| crystal | symmetry | theory | average volume per atom [Å³ per atom] |
|---|---|---|---|
| Fe-Ga-Sn compound Fe5Ga3Sn2 | Cmcm | r2SCAN | 15.3 |